compound & space group & functional & mixing energy relative to HfPd₂Au and HfPt₂Au in the I4/mmm structure [meV/atom] \\
\hline
HfPdPtAu & F222 & RPA@r2SCAN & -12.68 \\